Computed values

Ti2NbC, thin film exposing the (100) face, roughly 10 angstroms thick, using the ordered phase's crystallographic axes, outermost titanium atoms replaced by aluminum | PBEsol | calculated band-gap energy: 0.0 eV
Ca2MgPt4Al3 (space group P-4m2) | r2SCAN | cell length a: 4.175 angstrom | c lattice constant: 10.82 angstrom
Y3Ge2(101) surface (space group P4/mbm), d_slab = 7.3 Å | AM05 | work function φ: 2.5 eV
Zr3NbSe8 (space group R-3m) | r2SCAN+D3(BJ) | volume per atom: 25 Å^3/atom
TiRhAl5 (space group P4/mmm), neutral titanium-site vacancy, 28-atom supercell | rVV10 | density of electronic states g(E) within roughly 0.4 eV on either side of the Fermi level: 0.373 states/eV per atom
Sr3Lu4O9 (space group R3), zirconium substituting for lutetium (site 3 of 4), substituted fraction x = 1/8 | DD-RSH-CAM | calculated maximum gap around the Fermi energy: 4.207 eV | calculated gap between the highest occupied and lowest unoccupied levels: 1.845 eV | net spin magnetization integrated over the cell: 1 Bohr magnetons | highest spin magnetic moment among all atomic sites: 0.059 Bohr magnetons
In2PSb(100) surface (space group C2), d_slab = 17.5 Å | HSEsol (remark: doubtful: the k-mesh, or the interpolation on it, may be too coarse) | electron affinity (EA): 3.9 eV
Au3Ag2(110) surface (space group P4/m), d_slab = 13.5 Å | HSE06 | density of electronic states g(E) within roughly 0.2 eV on either side of the Fermi level: 0.259 states/eV per atom
PdSbF6 (space group Fm-3m), (001) surface, 12.5 Å film | HSE06 | calculated band-gap energy: 0.0 eV
Ca2Pt5P2 (space group P4/mmm), yttrium substituting for calcium (16-fold site), substituted fraction x = 1/8 | r2SCAN | cell length a: 4.144 angstrom | c lattice constant: 8.709 angstrom | mean dopant-site bond length (CN = 16): 3.102 angstrom | ΔV_atom/V_atom: 0.182 %
InAlGaP2As (space group C2) | PET-OMAD-S (machine-learned potential) | K0: 70 GPa
InGa5N5Sb (space group P3m1), phosphorus substituting for nitrogen (site 3 of 5), substituted fraction x = 1/15 | r2SCAN+SOC | density of electronic states g(E) within roughly 0.4 eV on either side of the Fermi level: 0.118 states/eV per atom
FeCo3Ni3 (space group P63/m), neutral Co vacancy, 28-atom cell | r2SCAN | density of electronic states g(E) within roughly 0.4 eV on either side of the Fermi level: 0.726 states/eV per atom | spin polarization P close to the Fermi level: -62.97 % | net spin magnetization integrated over the cell: 39.62 Bohr magnetons | highest spin magnetic moment among all atomic sites: 3.073 Bohr magnetons
MgTi2Mo, thin film exposing the (110) face, roughly 9 angstroms thick, using the ordered phase's crystallographic axes, outermost magnesium atoms replaced by cadmium | LDA | work function φ: 4.6 eV
YPd2Sn (space group Fm-3m), (110) surface, 4.7 Å film | r2SCAN | mean nearest-neighbour (NN) spacing: 2.758 angstrom | geometric slab thickness excluding atomic radii: 2.649 angstrom | minimum distance between any two atoms: 2.756 angstrom
MgZnSe2 (space group Cmmm) | HSE06 | electron band mass: 0.18 m0
Ti2VIr (space group Fm-3m) | SOGGA11 | magnetic moment per atom: 0.1 μB/atom
SrZnF4 (space group I41/a), (001) surface, 11.6 Å film | LDA (remark: doubtful: it includes the strain energy of another functional's geometry) | E_surf: 0.7 J m⁻²
Sr2RuH6 (space group Fm-3m) | WC | ΔEf: -0.8 eV atom⁻¹
Mg2CuGaS4 (space group I-42m), platinum substituting for copper, substituted fraction x = 1/5 | AM05 | net spin magnetization integrated over the cell: 0.999 Bohr magnetons | highest spin magnetic moment among all atomic sites: 0.472 Bohr magnetons
MgZnO2(010) surface (space group Pmc21), d_slab = 11.2 Å | HSE06@PBE | ionisation energy: 6.6 eV
Pd2In(110) surface (space group C2/m), d_slab = 11.1 Å | r2SCAN | work function φ: 4.4 eV
Sn2Ge2STe3 (space group Pm) | DD-PBE0 | calculated maximum gap around the Fermi energy: 0.665 eV | calculated gap between the highest occupied and lowest unoccupied levels: 0.665 eV
TiTaMo4(100) surface (space group Cmmm), d_slab = 4.4 Å | v2-sregTM | density of electronic states g(E) within roughly 0.2 eV on either side of the Fermi level: 1.548 states/eV per atom